Computed values

Compound & Case & Theory & Remark & Hf 4f7/2 core-electron binding energy (CEBE) from the adsorbate-free substrate's vacuum level on a scale anchored to one measured line [eV] \\
\hline
hydroxylated monoclinic HfO2(-111), with 2.3 terminal OH and 2.3 bridging OH per nm² & surface Hf atom (bonded to 6 O, and to Cl of the adsorbate; 1.8 Å below the adsorbate-free surface's top heavy atom; one of 2 alike) beside the adsorbed product of the step O-H* + ZrCl4 → O-ZrCl3* + HCl, coverage 0.76 per nm² & r²SCAN ΔSCF on r²SCAN+rVV10 geometries & its lab check passed, but had no case like this; its calibration, in a metal, may not carry over; the product may have lower forms; less sure for a transition metal in a compound & 21.46 \\